We ran DFT-PBEsol on Co2 Ru1 Si3 Ti3 (space group Amm2) and found that its ΔH$_{f}$ is -0.86 eV per atom.